Simulation summary

compound	space group	system	functional	remark	highest zone-center phonon [cm-1]
V2Co3	I4/mmm, tetragonal	at 16 GPa	r2SCAN	without LO-TO splitting	333
La2GaAl2Ge	P-6m2, hexagonal	-0.5% biaxial strain in the (0001) plane	PBEsol	without LO-TO splitting	356
ZnAg6Al	P-6m2, hexagonal	-	PBEsol	without LO-TO splitting	218
Mg3Y2Sc	P4/mmm, tetragonal	-	PBEsol	without LO-TO splitting	244
Fe2PtPd	P4/mmm, tetragonal	-	HISS	doubtful: it relaxed to a cell whose proportions differ from the given one's by over 8%; without LO-TO splitting	228
Ca2MoO5	C2, monoclinic	at 6 GPa	PBEsol	without LO-TO splitting	814
ZrTiPbS2	Cmcm, orthorhombic	-	HSE06	without LO-TO splitting	398
LaOBr	P4/nmm, tetragonal	-	MACE-MPA-0 (machine-learned potential)	without LO-TO splitting	420
HfSnO4	C2/m, monoclinic	-	PBEsol	without LO-TO splitting	745
ordered Zn0.5Hg0.5SnO3	R3, rhombohedral	on the lattice of ZnHgPb2O6	SevenNet-l3i5+D3(BJ) (machine-learned potential)	without LO-TO splitting	563
arsenopyrite-type RuSbTe	-	-	PBEsol	without LO-TO splitting	261
VRh3	Pm-3m	+1.5% uniaxial strain along [111]	HSE12	without LO-TO splitting	261
Cu4MnSe4	I-42m	at 16 GPa	r2SCAN	without LO-TO splitting	316
ordered Sr0.5Ca0.5S0.5Se0.5	R3m, rhombohedral	-	PBEsol	without LO-TO splitting	234
Mo3AlGa2Sb3	Fmm2, orthorhombic	-2.4% biaxial strain in the (100) plane	r2SCAN	without LO-TO splitting	356
ordered CdS0.4Se0.6	R3m, rhombohedral	+1% biaxial strain in the (0001) plane	Stillinger-Weber (force field)	without LO-TO splitting	362